Computed values

1. W (110), bare, reaction WF6 → WF5* + F*, 1.13 nm² cell: r2SCAN+rVV10 (remark: this method missed its lab check on barriers; a lower, reacted state exists) activation barrier relative to the adsorbed state 0.09 eV